Simulation summary

With BEEF-vdW, we obtain for Pt5Al6 (Immm) a density of states within about 0.4 eV of the Fermi level of 0.315 states/eV per atom. Calculations on lead zinc tungstate (Pb2ZnWO6) (#225) with LAK yield a calculated band gap of 3.28 eV.